First-principles data

| Compound | Symmetry | Method | Remark | Average electron effective mass [mₑ] |
|---|---|---|---|---|
| WSnCu₆SeS₇ | R3m | GGA-PBEsol | - | 0.11 |
| AsTeCl | P63mc | LDA (VWN) | - | 0.18 |
| TaLa₂NaO₆ | R3 | GGA-PBEsol | doubtful | 2.76 |
| TiLi₂K₂S₄ | C222 | r²SCAN | doubtful | 1.86 |
| Cd₂AsBr | I4̄2d | r²SCAN | - | 0.11 |
| AlGaIn₄P₂As₄ | P1 | GGA-PBEsol | - | 0.04 |
| NaAsTe₂ | R3m | r²SCAN | - | 0.13 |
| Na2BaSrAs2 | P-4m2 | r²SCAN | - | 0.21 |
| HfSe₂Cl₂ | P1̄ | HLE17 | doubtful | 2.86 |
| InIrTaLi | F4̄3m | GGA-PBEsol | - | 0.42 |
| MgSiPAs | I2₁2₁2₁ | r²SCAN | - | 0.34 |
| SrGeF₆ | Fm3̄m | GGA-PBEsol | - | 0.66 |
| GdTeCl | P4/nmm | GGA-PBEsol | doubtful: the gap is so narrow that the bands may be inverted | 0.62 |
| RbB₃S₅ | P1 | r²SCAN+SOC | - | 1.09 |
| CuAgSr₂S₄ | C2/m | TASK | - | 0.35 |
| Cd2Be2S3Se | R3m | r²SCAN | - | 0.25 |
| Bi12SnO20 | I23 | GGA-PBEsol | - | 0.55 |
| MgBeSe₂ | I4̄2d | DFT-LDA | - | 0.38 |
| Ag₆N₂O₆SeS | R3 | HLE17 | - | 0.52 |
| Na2AgCuTe2 | P-6m2 | r²SCAN | - | 0.11 |
| SnCaTe₂ | P4/mmm | HLE16 | - | 0.16 |
| Pb₃Mg₂S₄Se | R3m | TASK | - | 0.78 |
| BaCaAg2Te2F2 | P4mm | AM05 | - | 0.22 |
| NaLiH₆PtO₆ | P3 | rVV10 | doubtful | 1.33 |
| GaAuS₂ | R3̄m | AK13 | - | 0.36 |
| LiKRbAs | P2₁/m | HSE | - | 0.18 |
| BiSrBaAsO₆ | R3 | GGA-PBEsol | - | 0.37 |
| Ag₂Pt₃PdS₆ | C2/m | LMBJ | doubtful | 0.36 |
| HgAg₂SiS₂Te₂ | Fmm2 | r²SCAN | doubtful | 0.21 |
| Rb2TeF4Br2 | I4/mmm | MS2 | doubtful | 0.63 |
| Pd₂Y₂O₅ | P4₂/m | r²SCAN+D3(BJ)-ATM | - | 1.47 |
| InScN₂ | P4mm | LMBJ | - | 0.46 |